r2SCAN+rVV10 + transition-state theory with a kT/h prefactor predicts that an O vacancy near the interface of Al-doped HfO$_{2}$/SiO$_{2}$ on Si(001) (2.3 Å into the amorphous SiO2 from interface 2, the first interface of SiO2 with HfO2, total charge 0, reaction: Si-Si + H2 → Si-H + H-Si) (remark: one path at one site in one model; not checked against measurements) has a log10 of the zero-point-corrected forward rate per second (at 125 °C) of -10.3, a log10 of the zero-point-corrected forward rate per second (at 400 °C) of -0.6, a log10 of the zero-point-corrected reverse rate per second (at 125 °C) of -20.3 and a log10 of the zero-point-corrected reverse rate per second (at 400 °C) of -6.5.
HISS + transition-state theory with a kT/h prefactor predicts that a Si dangling bond back-bonded to three O atoms near the interface of SiO$_{2}$ on Si$_{0.75}$Ge$_{0.25}$(110) strained to Si (4.3 Å into the amorphous SiO2 from interface 2, total charge 0, reaction: Si• + HCl → Si-Cl + H) (remark: one path at one site in one model; an end point may not be fully relaxed; a higher saddle may be missing; not checked against measurements) has a log10 of the zero-point-corrected forward rate per second (at 125 °C) of 1.1, a log10 of the zero-point-corrected forward rate per second (at 400 °C) of 6.1, a log10 of the zero-point-corrected reverse rate per second (at 125 °C) of -13.0 and a log10 of the zero-point-corrected reverse rate per second (at 400 °C) of -2.2.
HISS + transition-state theory with a kT/h prefactor predicts that a threefold-coordinated Si with two O and one Si neighbours and an unpaired dangling bond, near the SiO$_{2}$/Si(001) interface (model 2) (0.9 Å into the amorphous SiO2 from interface 1, total charge 0, reaction: Si-H + H2S → Si-SH + H2) (remark: one path at one site in one model; not checked against measurements) has a log10 of the zero-point-corrected forward rate per second (at 125 °C) of -10.6, a log10 of the zero-point-corrected forward rate per second (at 400 °C) of -0.7, a log10 of the zero-point-corrected reverse rate per second (at 125 °C) of -5.6 and a log10 of the zero-point-corrected reverse rate per second (at 400 °C) of 2.2.
r2SCAN + transition-state theory with a kT/h prefactor gives an N dangling bond (backed by two Al and one Ga) near the interface of Si3N4 on the polar faces of Al0.25Ga0.75N (0.8 Å into the Al0.25Ga0.75N from interface 2, the N face, (000-1), of Al0.25Ga0.75N against Si3N4, total charge 0, reaction: N-H → bare N + H on a nearby anion) (remark: one path at one site in one model; not checked against measurements) a log10 of the zero-point-corrected forward rate per second (at 125 °C) of 4.5, a log10 of the zero-point-corrected forward rate per second (at 400 °C) of 8.2, a log10 of the zero-point-corrected reverse rate per second (at 125 °C) of 5.3 and a log10 of the zero-point-corrected reverse rate per second (at 400 °C) of 8.6.